Computed values

crystal, space group, theory, average electron effective mass [m₀]
monoclinic MgTl2SiTe3Se, Cm, AM05, 0.33